1. TiCoSi (titanium cobalt silicide) (P31m), neutral Ti vacancy, 27-atom cell, from the pure elements: r²SCAN formation energy 3.27 eV
2. ZrSi₂N₄ (P2₁/m): GGA-PBE volume 12.6 Å³ per atom
3. alpha-BeCl₂, Te incorporated on the Cl sublattice, 25% Te: rev-vdW-DF2 calculated widest gap near the Fermi level 3.502 eV, calculated gap between filled and empty levels 0.601 eV
4. auricupride (Cu₃Au), (111) face, 8.6 Å film: WC surface energy 1.64 J/m²
5. Mg₂AsI (R3m): PET-OMAD-S (machine-learned potential) elastic constant C44 5.56 GPa
6. K₂BiNbO₆ (potassium bismuth niobium oxide) (Fm3̄m): HSE06@PBE calculated band gap 2.21 eV
7. zircon ThGeO₄: r²SCAN calculated smallest direct gap 4.871 eV
8. Bi₂SbAsSeTe₅ (Pm), 2D sheet, 2 layers: r2SCAN+rVV10 (remark: doubtful) electron affinity 4.53 eV
9. chalcopyrite CuGaSe₂ (I4̄2d): PET-OMAD-S+D3(BJ) (machine-learned potential) formation energy -0.39 eV per atom [measured: formation enthalpy = -316.6 kJ/mol]
10. BiVP2Br2 (Pm), sheet, 1 layer: r²SCAN largest spin moment on one atom 0.744 μB
11. ZrGeO₄ (I4̄m2), (100) face, 3.9 Å film: GGA-PBE surface energy 0.65 J/m²
12. CuAg₃In₄S₈ (copper silver indium sulfide) (Pm): SevenNet-0+D3(BJ) (machine-learned potential) volume 23.4 Å³ per atom
13. AgInSn intermetallic (Cm), (010) face, 10.6 Å film: PET-OMat-S (machine-learned potential) surface energy 0.41 J/m²
14. Mo₄SSeTe₆ (Pm): PBE+D3(BJ) lattice constant a 6.209 Å, lattice constant b 3.391 Å, lattice constant c 13.09 Å, density 7.618 g/cm³, mean distance to the nearest neighbour 2.620 Å, β of the conventional cell 94.23 °
15. BaN2 (C2/c), (010) surface, 4.4 Å film: GGA-PBE work function 1.58 eV
16. half-Heusler TiFeSb: RPBE density of states within about 0.4 eV of the Fermi level 0.864 states/eV per atom, spin polarisation near the Fermi level -62.85 %, largest spin moment on one atom 1.304 μB
17. Ga2AlSbAs2 (P3m1), (11-20) surface, 4.1 Å film: GGA-PBEsol surface energy 0.50 J/m²
18. LuRu₂Si₂ (lutetium ruthenium silicide) (I4/mmm), neutral antisite Lu on the Ru sublattice, 25-atom cell, from the pure elements: PET-MAD-S 1.6 (machine-learned potential) formation energy 2.55 eV
19. HfSbCl (P3m1): PBE+D3(BJ) density of states within about 0.2 eV of the Fermi level 0.550 states/eV per atom
20. InGaAl₂P₃As (Cm): PW91 mean electron effective mass 0.11 electron masses
21. Ru2RhNiAl4 (Cmmm): GGA-PBEsol density of states within about 0.4 eV of the Fermi level 0.380 states/eV per atom
22. diamond cubic Si (Fd3̄m), (001) face, 4.1 Å film, hydrogen-capped: r²SCAN electron affinity 3.34 eV
23. Hf₃Ge₂ (hafnium germanide) (P4/mbm), (100) face, 7.2 Å film: r²SCAN work function 3.94 eV
24. RbNa₃Mg₄F₁₂ (rubidium sodium magnesium fluoride) (Im3̄m): GGA-PBE (remark: doubtful) hole mass (harmonic mean over directions) 3.402 m_e
25. NiAsP (Pca2₁), (010) face, 16.7 Å film: GGA-PBEsol mean distance to the nearest neighbour 2.246 Å, distance between the film's outermost nuclei 14.73 Å, shortest distance between two atoms 2.178 Å
26. AlB2-type HfB2 (P6/mmm), C substituting for B, 1 in 16: r²SCAN lattice constant a 3.114 Å, lattice constant c 3.490 Å, mean distance from the doped site to its 3 nearest neighbours 1.775 Å, change in volume per atom -0.911 %
27. ordered Hf₀.₅Zr₀.₅N (C2/m), (010) face, 6.4 Å film: r²SCAN surface energy 2.56 J/m²
28. BaSr₂Ti₃O₉ (barium strontium titanium oxide) (Cmmm), neutral O vacancy (site 2 of 4), 30-atom cell: PBE+U (remark: doubtful) net spin moment of the cell 1.989 μB
29. CoCuSi₂ (cobalt copper silicide) (Pmn2₁), (010) face, 10.4 Å film: rSCAN density of states within about 0.2 eV of the Fermi level 0.358 states/eV per atom
30. YTaO₄ (yttrium tantalum oxide) (P2₁), (100) face, 10.2 Å film: GGA-PBEsol calculated band gap 3.01 eV [measured: bulk YTaO4 (phase not stated): optical gap = 5.2 eV (luminescence excitation spectrum)]
31. Hg₃SSeTe (P3m1), (112̄0) face, 6.7 Å film: GGA-PBEsol electron affinity 4.47 eV
32. L10 NiZn (P4/mmm): WC density of states within about 0.2 eV of the Fermi level 0.315 states/eV per atom